Simulation summary

At the HSE06 level, W2Mo13 intermetallic [P-1] shows a calculated band gap of 0.00 eV.